Calculated properties

compound	case	theory	remark	result
the gas-phase dissociative ionization e⁻ + SnF2Br → SnFBr⁺ + F + 2 e⁻	-	B2GP-PLYP-D3(BJ)//ωB97X-D3(BJ)	not checked against measurements	thermochemical threshold energy at 0 K 12.85 eV
adlayer of atomic Ni on Ni-terminated δ-Ni2Si(100) (axes b < a < c)	simulation cell of 1.05 nm² in the surface plane	r2SCAN+rVV10//rev-vdW-DF2	not checked against measurements; lies above a mixture of thinner and denser layers in rev-vdW-DF2; may include the slab's own magnetism; the program warned about an electronic state	mean formation energy per adsorbate (15.3 per nm², against Ni(s)) 0.33 eV